Simulation summary

[DFT (LDA)] zinc- and hafnium-codoped wurtzite AlN, with 16.7% and 16.7% of cation sites occupied, respectively, stress-free, one quasi-random Al32Zn8Hf8N48 cell, lowest unconstrained path found for polarization reversal in 48 formula units (remark: not checked against measurements): switching barrier E_b = 74.2 meV per formula unit
[r2SCAN+rVV10] Pca2₁ HfO2 with 6.25% Ti on the cation sites, (111) film at -1% biaxial strain, one quasi-random Hf30Ti2O64 cell, uniform polarization reversal with oxygen crossing the cation planes, through Pbcm (remark: not checked against measurements): switching barrier E_b = 145.4 meV per formula unit, energy of the polarization-reversed state with respect to the starting state, for a fixed dopant arrangement = -1.6 meV per formula unit, spontaneous polarization P_s (half the switched charge along c) = 67.3 μC/cm2, out-of-plane component of the spontaneous polarization (P_s) = 39.7 μC/cm2
[DFT (r2SCAN)] wurtzite-type Al0.75Sc0.25N with lutetium substituted on 4.17% of the cation sites, stress-free, one quasi-random Al34Sc12Lu2N48 cell, uniform polarization reversal through the layered hexagonal structure (remark: not checked against measurements): switching barrier E_b = 130.7 meV per formula unit, energy of the polarization-reversed state with respect to the starting state, for a fixed dopant arrangement = 6.4 meV per formula unit, spontaneous polarization P_s (half the switched charge along c) = 114.4 μC/cm2
[HSE06 on r2SCAN+rVV10 geometries] Pca2₁ Hf0.5Zr0.5O2 with 6.25% Ce on the cation sites, (001) film at 0% biaxial strain, one quasi-random Hf15Zr15Ce2O64 cell, uniform polarization reversal with oxygen crossing the cation planes, through Pbcm (remark: not checked against measurements): switching barrier E_b = 181.0 meV per formula unit
[DFT (r2SCAN)] calcium- and silicon-codoped wurtzite GaN, with 4.17% and 4.17% of cation sites occupied, respectively, stress-free, one quasi-random Ga44Ca2Si2N48 cell, lowest unconstrained path found for polarization reversal in 48 formula units (remark: not checked against measurements): switching barrier E_b = 106.5 meV per formula unit
[HSE06 on r2SCAN+rVV10 geometries] polar orthorhombic ZrO2 (space group Pca2₁), (111) film at 0% biaxial strain, uniform polarization reversal with oxygen crossing the cation planes, through Pbcm (remark: not checked against measurements): switching barrier E_b = 166.5 meV per formula unit
[DFT (LDA)] wurtzite-type GaN with lanthanum substituted on 16.7% of the cation sites, (0001) film at +1% biaxial strain, one quasi-random Ga40La8N48 cell, uniform polarization reversal through the layered hexagonal structure (remark: not checked against measurements): switching barrier E_b = 418.7 meV per formula unit, energy of the polarization-reversed state with respect to the starting state, for a fixed dopant arrangement = 8.7 meV per formula unit, spontaneous polarization P_s (half the switched charge along c) = 117.9 μC/cm2
[r2SCAN+rVV10] Pca2₁ HfO2 with 6.25% Ni on cation sites, compensated by vacancies on 3.12% of O sites, stress-free, one quasi-random Hf30Ni2O62 cell, uniform polarization reversal with oxygen crossing the cation planes, through Pbcm (remark: not checked against measurements): switching barrier E_b = 177.0 meV per formula unit, energy of the polarization-reversed state with respect to the starting state, for a fixed dopant arrangement = 25.9 meV per formula unit, spontaneous polarization P_s (half the switched charge along c) = 69.6 μC/cm2
[r2SCAN+rVV10] wurtzite Al0.67Sc0.33N in which Mg replaces 8.33% of the cations and O replaces 8.33% of the anions, stress-free, one quasi-random Al28Sc16Mg4N44O4 cell, uniform polarization reversal through the layered hexagonal structure (remark: not checked against measurements): switching barrier E_b = 75.2 meV per formula unit, energy of the polarization-reversed state with respect to the starting state, for a fixed dopant arrangement = 16.3 meV per formula unit
[HSE06 on r2SCAN+rVV10 geometries] wurtzite-type AlN with chromium substituted on 33.3% of the cation sites, stress-free, one quasi-random Al32Cr16N48 cell, lowest unconstrained path found for polarization reversal in 48 formula units (remark: not checked against measurements; a structure has almost no gap, so the k-mesh may be too coarse; the saddle is unconfirmed; a structure wasn't relaxed in its final electronic state; an electronic state is unsure): switching barrier E_b = 72.1 meV per formula unit
[HSE06 on r2SCAN+rVV10 geometries] Pca2₁ ZrO2 with 6.25% Y on cation sites, compensated by vacancies on 1.56% of O sites, (001) film at +1% biaxial strain, one quasi-random Zr30Y2O63 cell, uniform polarization reversal with oxygen crossing the cation planes, through Pbcm (remark: not checked against measurements): switching barrier E_b = 172.7 meV per formula unit
[DFT (r2SCAN)] polar orthorhombic (Pca21) Hf0.5Zr0.5O2 with Al on 3.12% of the cation sites, Y on 3.12% of the cation sites and compensating vacancies on 1.56% of the O sites, stress-free, one quasi-random Hf15Zr15AlYO63 cell, uniform polarization reversal with oxygen crossing the cation planes, through Pbcm (remark: not checked against measurements): switching barrier E_b = 147.4 meV per formula unit, energy of the polarization-reversed state with respect to the starting state, for a fixed dopant arrangement = 0.1 meV per formula unit, spontaneous polarization P_s (half the switched charge along c) = 71.7 μC/cm2
[DFT (PBEsol)] layer-ordered yttrium-substituted HfO2 in the polar oIII phase (Pca2_1, 12.5 cat.% dopant filling consecutive cation planes in turn normal to a, compensated by V_O on 3.12% of the O sublattice), stress-free, Hf28Y4O62 cell, lowest unconstrained path found for polarization reversal in 32 formula units (remark: not checked against measurements): switching barrier E_b = 44.2 meV per formula unit
[DFT (PBEsol)] polar orthorhombic (Pca21) ZrO2 with Ce on 6.25% of the cation sites, (111) film at 0% biaxial strain, one quasi-random Zr30Ce2O64 cell, uniform polarization reversal with the polar and spacer layers swapping roles (remark: not checked against measurements): switching barrier E_b = 30.6 meV per formula unit, energy of the polarization-reversed state with respect to the starting state, for a fixed dopant arrangement = 0.0 meV per formula unit, spontaneous polarization P_s (half the switched charge along c) = 51.3 μC/cm2
[DFT (r2SCAN)] wurtzite AlN with Dy on 8.33% of the cation sites, stress-free, one quasi-random Al44Dy4N48 cell, lowest unconstrained path found for polarization reversal in 48 formula units (remark: not checked against measurements): switching barrier E_b = 69.9 meV per formula unit
[HSE06 on r2SCAN+rVV10 geometries] Pca2₁ ZrO2 with 6.25% Ge on the cation sites, (001) film at -1% biaxial strain, one quasi-random Zr30Ge2O64 cell, uniform polarization reversal with the polar and spacer layers swapping roles (remark: not checked against measurements): switching barrier E_b = 17.8 meV per formula unit